First-principles data

compound & system & method & remark & result \\
\hline
substitutional vanadium (V_W) in free-standing ML 2H-WS2 at 2% tensile biaxial strain & - & rev-vdW-DF2 & such values missed their lab check & (+/0) charge transition level above the VBM -0.28 eV; (+/0) charge transition level below the CBM 1.73 eV; ε(+1/0) − E_vac -6.15 eV; (0/-) charge transition level above the VBM 0.54 eV; (0/-) charge transition level below the CBM 0.91 eV; ε(0/-1) − E_vac -5.33 eV \\
coherently strained Mo on Rh(110) & θ = 2 ML & r2SCAN+rVV10 & the slab's magnetism may be an artefact & Φ 3.96 eV; minimum first-layer–substrate Rh distance 2.63 Å; Bader charge per atom in the first layer 0.46 e; absolute value of the Hirshfeld-projected spin moment per atom, top layer 0.02 μ_B; d-band center of the topmost atomic layer (E_F = 0) -0.03 eV \\